First-principles data

formula	case	functional	minimum O-Ru distance [Å]	oxygen solute charge by Bader partitioning [e]	volume of the O solute's Voronoi cell [Å3]
interstitial O at the asymmetric 77° grain boundary (9 -5 -4 -3)/(-3 8 -5 -7) in hcp Ru	site ranked 10 of 116 from the most stable by a learned potential, 1.09 solute atoms per nm²	r²SCAN	2.00	-1.00	10.8